Q: What does GGA-PBE give for Ba2ZrTiO6 [P4mm]?
A: The lattice constant a is 4.151 Å, the lattice constant c is 8.245 Å, the density is 5.957 g/cm³, the mean distance to the nearest neighbour is 2.196 Å, the shortest distance from Zr to its first shell of neighbours is 2.076 Å and the longest distance from Zr to its first shell of neighbours is 2.203 Å.

Task: estimate the LDA result for HgP4 [P4_12_12].
Answer: theoretical band gap 0.36 eV

Task: estimate the optB86b-vdW result for Si2SrZn2 [P-3m1].
Answer: density of states within about 0.2 eV of the Fermi level 0.551 states/eV per atom

Task: estimate the LDA result for NbO5Ta [Cm] (remark: doubtful: it includes the strain energy of another functional's geometry).
Answer: formation energy -3.09 eV/atom

Task: estimate the GFN1-xTB (tight binding) result for HfTi3N4 [R-3m].
Answer: volume 9.4 Å³/atom

Task: estimate the PBE+D3(BJ) result for alpha-tin monoxide ((001) in-plane biaxial strain of -2.25%, no out-of-plane cell relaxation).
Answer: lowest optical phonon at the zone centre (negative if imaginary) 115.9 cm⁻¹

Task: estimate the LDA result for Li3Nb2O9Ta [Cmmm] (remark: doubtful: it includes the strain energy of another functional's geometry).
Answer: formation energy -2.85 eV/atom

Task: estimate the mBJ result for MgSnN2 [P3m1] (remark: doubtful).
Answer: hole mass (harmonic mean over directions) 0.744 m_e